## TaNbO₅ (tantalum niobium oxide) (C2/m, #12), under uniaxial strain of -3.6% in the [010] direction
r²SCAN results
volume: 13 Å³ per atom

## HfZr₂TiSe₈ (hafnium zirconium titanium selenide) (I4̄2m, #121)
r²SCAN results
volume: 24 Å³ per atom

## TaMnRuAl (F-43m), -1% biaxial strain in the (001) plane
vdW-DF-cx results
volume: 14 Å³ per atom

## Sb2MnFeO6 (R3)
GGA-PBEsol results
volume: 12 Å³ per atom